First-principles data

A Li(Zn)-H(i) pair in cubic ZnSe (charge 0, atom: Se with 1 Li at 2.39 Å and 3 Zn at 2.41 to 2.43 Å, 2.4 Å from the defect) was studied in r2SCAN ΔSCF (remark: such values missed their lab check, which had only other elements), where its core-level Se 3d binding-energy shift (relative to the perfect crystal) equals -0.35 eV, its initial-state part of the Se 3d shift (relative to the perfect crystal) equals -0.46 eV and its final-state (screening) part of the Se 3d shift (relative to the perfect crystal) equals 0.11 eV.